Computed values

With PBEsol on r2SCAN+rVV10 geometries, we obtain for a free-standing (010) film of 6 cation layers cut from polar orthorhombic (Pca21) Hf0.5Zr0.5O2 (polar axis c, Hf and Zr in alternate planes, with 1 HCl taken up on each face per 27 Å² cell) (remark: not checked against measurements; sensitive to the arrangement of H) an abs(E_vac(top face) − E_vac(bottom face)) of 0.00 eV.
With r2SCAN on r2SCAN+rVV10 geometries, we obtain for a free-standing (011) slab of nonpolar orthorhombic (Pbcn) ZrO2 with 8 cation layers (top and bottom surfaces each with 3 H2O added per 38 Å², Miller indices of the 5.0 × 5.6 × 5.2 Å cell) (remark: not checked against measurements; the Pbcn crystal isn't quite a minimum; sensitive to the arrangement of H) an abs(E_vac(top face) − E_vac(bottom face)) of 0.53 eV.
Calculations on a free-standing HfO2 slab (parent phase: tetragonal P42/nmc, orientation: (101), cation layers: 5) (top and bottom surfaces each with 3 NH3 added per 45 Å², Miller indices of the 3.6 × 3.6 × 5.2 Å cell) with LDA on r2SCAN+rVV10 geometries (remark: not checked against measurements; it may have no barrier to the lower form; sensitive to the arrangement of H; only metastable) yield an abs(E_vac(top face) − E_vac(bottom face)) of 0.00 eV.
Calculations on a (001)-oriented freestanding β-Ga2O3 (C2/m) film 6 cation layers thick (indices based on a 12.2 × 3.0 × 5.8 Å unit cell, 2×1 supercell, coverage of 4 H2O per 37 Å² on each side) with r2SCAN on r2SCAN+rVV10 geometries (remark: not checked against measurements; some molecules are loosely bound and turn easily; sensitive to the arrangement of H) yield an abs(E_vac(top face) − E_vac(bottom face)) of 0.00 eV.
With LDA on r2SCAN+rVV10 geometries, we obtain for a self-supporting (001)-cut sheet of tetragonal anatase (I41/amd) TiO2 made up of 6 layers of cations (2×2 lateral supercell (A = 57 Å²), top and bottom surfaces each carrying 3 HCl) (remark: not checked against measurements; sensitive to the arrangement of H) an abs(E_vac(top face) − E_vac(bottom face)) of 0.03 eV.
Calculations on a free-standing (001) film of 6 cation layers cut from θ (C2/m) Al2O3 (indexed on a 11.8 × 2.9 × 5.6 Å cell, 2×1 cell, with 3 H2O taken up on each face per 34 Å² cell) with PBEsol on r2SCAN+rVV10 geometries (remark: not checked against measurements; some molecules are loosely bound and turn easily; sensitive to the arrangement of H) yield an abs(E_vac(top face) − E_vac(bottom face)) of 0.47 eV.